Calculated properties

When C migration by the interstitial mechanism in rock-salt ZrN [Fm-3m] (path: the lowest for long-range travel) is calculated with GGA-PBEsol (remark: not checked against measurements), the migration barrier is 2.16 eV, the migration volume (positive if pressure raises the barrier) is 0.5 Å³, the slope of the migration barrier with tensile biaxial strain in the (001) plane is -12 meV/% and the slope of the migration barrier with tensile strain under uniaxial stress along [100] is -5 meV/%. When atomic Si(ads) on the Si-terminated (011) plane of MnP-type NiSi (bulk-terminated, minimum-surface-energy termination) is calculated with r²SCAN (remark: this method missed its lab check on pure metals' adatoms), the migration barrier (along [100]) is 0.72 eV, the activation energy of diffusion, formation plus migration (along [100], stoichiometric crystal at 300 °C) is 0.88 eV, the migration barrier (across [100]) is 0.27 eV and the activation energy of diffusion, formation plus migration (across [100], stoichiometric crystal at 300 °C) is 0.43 eV. When the Ti adatom on TiSi2(021) (C49 structure, Si-terminated) (ideal truncation of the bulk crystal) is calculated with r²SCAN (remark: this method missed its lab check on pure metals' adatoms; a lower path may exist; uses lower magnetic states in which it wasn't relaxed; another, rearranged cut of this plane is lower; this ideal face wouldn't be stable in equilibrium), the migration barrier (across [100]) is 1.70 eV and the activation energy of diffusion, formation plus migration (across [100], stoichiometric crystal at 300 °C) is 3.15 eV. When Zn diffusing interstitially in TiC (titanium carbide) [Fm-3m] is calculated with optB86b-vdW on r²SCAN geometries (remark: not checked against measurements), the migration barrier (in all three dimensions) is 2.73 eV, the solution energy at the highest saddle (against bulk Zn) is 8.55 eV, the energy of the true interstitial above the lowest form, where it takes a host atom's site is 1.07 eV and the migration barrier as a true interstitial, never resting on a host atom's site is 1.66 eV. When the silicon monovacancy on the mixed iridium–silicon termination of MnP-type IrSi(010) (ideal truncation of the bulk crystal) is calculated with r²SCAN (remark: this method missed its lab check on pure metals' adatoms; the perfect crystal would probably distort at 0 K; a lower path may exist; this ideal face wouldn't be stable in equilibrium; the crystal distorts easily, so it may depend on the cell), the migration barrier (along [100]) is 1.31 eV and the migration barrier (across [100]) is 1.43 eV. We ran rev-vdW-DF2 on diffusion of the Si self-interstitial in bulk tetragonal MoSi2 (remark: the same calculation in r2SCAN missed its lab check) and found that its migration barrier is 0.37 eV. When diffusion of the interstitial O along the Σ3 (112)[1-10] symmetric tilt grain boundary in CsCl-type NiAl is calculated with RPBE (remark: not checked against measurements), the migration barrier (along [1-10]) is 0.78 eV, the migration barrier (along [11-1]) is 0.99 eV, the migration barrier in the easiest direction minus the bulk's is 0.69 eV and the migration barrier in the easiest direction minus the bulk's, plus the segregation energy is -0.28 eV. When O-vacancy-assisted migration of O-site F in hafnon (HfSiO4) (path: the lowest for long-range travel, charge +1) is calculated with HSE (remark: not checked against measurements), the migration barrier is 4.31 eV. We ran PBEsol on r²SCAN geometries on Al diffusing by the vacancy mechanism in Os [P63/mmc] (on the Os sublattice, in a pair with one Os vacancy) (remark: not checked against measurements) and found that its migration barrier (within the (001) plane) is 3.10 eV, its upper bound on the migration barrier (in all three dimensions) is 3.17 eV, its top of the highest hop in which the guest moves (above the lowest guest-vacancy pair) is 0.89 eV and its solute-vacancy binding energy (positive if they attract) is 0.40 eV. When the self-adatom on the (110) surface of face-centered cubic aluminum (larger periodic cell containing 160 sites, ideal bulk-truncated surface) is calculated with GGA-PBEsol (remark: the same calculation in r2SCAN missed its lab check; this ideal face wouldn't be stable in equilibrium), the migration barrier (along [-110]) is 0.38 eV and the migration barrier (across [-110]) is 0.38 eV. When O diffusing interstitially in zinc-blende ZnS (path: the lowest for long-range travel, charge -2) is calculated with GGA-PBEsol (remark: not checked against measurements), the migration barrier is 1.53 eV, the migration volume (positive if pressure raises the barrier) is -8.8 Å³, the slope of the migration barrier with tensile biaxial strain in the (001) plane (minimum over orientations) is 16 meV/%, the slope of the migration barrier with tensile biaxial strain in the (001) plane (maximum over orientations) is 44 meV/%, the slope of the migration barrier with tensile strain under uniaxial stress along [110] (minimum over orientations) is -24 meV/% and the slope of the migration barrier with tensile strain under uniaxial stress along [110] (maximum over orientations) is 69 meV/%. We ran r²SCAN on Mg-vacancy-assisted migration of Mg-site Sn in MgO (magnesium oxide) [Fm-3m] (path: the lowest for long-range travel, charge 0) (remark: not checked against measurements) and found that its migration barrier is 3.07 eV, its migration volume (positive if pressure raises the barrier) is 2.0 Å³, its slope of the migration barrier with tensile biaxial strain in the (001) plane (minimum over orientations) is -151 meV/%, its slope of the migration barrier with tensile biaxial strain in the (001) plane (maximum over orientations) is 33 meV/%, its slope of the migration barrier with tensile strain under uniaxial stress along [110] (minimum over orientations) is -194 meV/% and its slope of the migration barrier with tensile strain under uniaxial stress along [110] (maximum over orientations) is 50 meV/%.